We ran LAK on r²SCAN geometries on an O atom (bonded to 1 In, 1 Ga and 2 Zn at 1.89 to 2.15 Å) in amorphous phase of In-Ga-Zn-O with 1:1:2 cation stoichiometry (defect-free, quenched sample 2) (remark: such values missed their lab check; a learned potential made the glass) and found that its NQCC C_Q for ¹⁷O is 2.34 MHz.